Computed values

1. K₃VO₃(O₂) [Cm]: r2SCAN meta-GGA formation energy -2.04 eV per atom
2. TaPt9In2 [P-3m1]: r2SCAN meta-GGA volume 16.0 Å³ per atom
3. HfCoGa intermetallic [P6̄2m]: r2SCAN meta-GGA shear modulus 80 GPa, Young's modulus 205 GPa
4. Na₃Si₂B₆ [P3̄m1]: r2SCAN meta-GGA net magnetic moment 0.00 μB per atom
5. (010) β-NaFeO2-type lithium indium selenide surface: r2SCAN+rVV10 ionization potential 6.22 eV
6. NaCaGd₂AlTiO₈ [P4̄2₁m]: r2SCAN meta-GGA volume 12.1 Å³ per atom
7. CaY₆ThON₇ [P4/mmm]: r2SCAN+rVV10 density 6.42 g/cm³, energy above competing phases 27 meV/atom, cohesive energy 6.58 eV/atom, states at Fermi level 0.11 per eV per atom
8. TaWMo intermetallic [I4mm], dilute solid solution of copper: r2SCAN meta-GGA heat of solution of Cu 1.82 eV, heat of solution of Cu at saturation 1.82 eV, change of volume by one atom of Cu -2.0 Å³, excess of the heat at saturation over that from the element 0.00 eV
9. Ba9Ir2 [Im-3]: r2SCAN+rVV10 (remark: the magnetic order is undecided) net magnetic moment 0.08 μB per atom
10. Sr₂Ge₅N₈ [Pmn2₁]: DFT (PBEsol) calculated band gap 1.98 eV
11. potassium copper zirconium oxide (KCu₃Zr₂O₆) [P6₃/mcm]: r2SCAN meta-GGA volume 14.9 Å³ per atom
12. manganese iron cobalt silicide (Mn₂FeCo₃Si₂) [Pn3̄m]: r2SCAN meta-GGA formation energy -0.39 eV per atom
13. titanium nitride (Ti₆N₇) [R3̄]: r2SCAN meta-GGA density 4.94 g/cm³, energy above competing phases 4 meV/atom, cohesive energy 6.57 eV/atom, states at Fermi level 0.33 per eV per atom
14. SrYSc₄Ga₂Si₂S₂ [Cmcm]: r2SCAN meta-GGA surface energy of the lowest termination of the easiest face 0.37 J/m², work function of the lowest termination of the easiest face 2.19 eV
15. strontium titanium oxide (Sr₄Ti₄O₁₁) [Amm2], (102)-oriented surface: r2SCAN meta-GGA surface energy 1.20 J/m²
16. La₆Mg₂₃ intermetallic [Fm3̄m]: r2SCAN meta-GGA calculated band gap 0.00 eV